DFT results

Calculations on dissociative electron capture by gaseous GeH2F to give GeH2 + F⁻ with ωB97M-V//ωB97X-D3(BJ) (remark: not checked against measurements) yield a 0 K thermochemical threshold energy of 0.81 eV.
With r²SCAN+rVV10, we obtain for a hexagonal wurtzite AlN(0001) slab between the V-terminated (111) surfaces of two VN electrodes shorted together (abrupt monodomain MFM stack, film of 8 cation layers, rs-VN strained to its lattice, layers numbered from tail to head of P) (remark: not checked against measurements; the electrode is strained by up to 5.6%; an electrode reconstructed) a N(E_F) in cation plane 1 of 0.014 per eV per cation, a N(E_F) in cation plane 2 of 0.0010 per eV per cation, a N(E_F) in cation plane 3 of 0.00011 per eV per cation, a N(E_F) in cation plane 4 of 1.3e-05 per eV per cation, a N(E_F) in cation plane 5 of 4.6e-05 per eV per cation and a N(E_F) in cation plane 6 of 0.00034 per eV per cation.
With r²SCAN+rVV10, we obtain for a surface Ru atom (bonded to 9 Ru, and to 2 C and Ru of the adsorbate; level with the adsorbate-free surface's top heavy atom) beside the adsorbed product of the step Ru(dmbd)(CO)3 → Ru(dmbd)(CO)2* + CO* (dmbd = 2,3-dimethylbutadiene) on uncovered (0001) face of ruthenium (coverage = 0.99/nm2) (remark: the product may have lower forms) a shortest Ru–Ru bond of 2.58 Å, a longest Ru–Ru bond length of 2.82 Å, a shortest surface–adsorbate Ru–C distance of 2.18 Å, a longest surface–adsorbate Ru–C bond of 2.39 Å and a Ru–Ru(adsorbate) bond length of 2.55 Å.
Calculations on substitutional Sb (Sb_C) in cubic diamond (C) (lowest-energy structure taken separately for each charge) with DD-r²SCAN yield a V_rel (q = 0) of 17.7 Å^3, a slope of the defect formation energy versus biaxial strain in the (001) plane (tensile positive) for charge state 0 of -923 meV/%, a minimum ∂E_form/∂ε over orientations, uniaxial tension along [110] with lateral relaxation, charge state 0 of -520 meV/% and a strain derivative of the defect formation energy for uniaxial stress along [110] (tensile strain positive), charge state 0, maximum over defect orientations of -394 meV/%.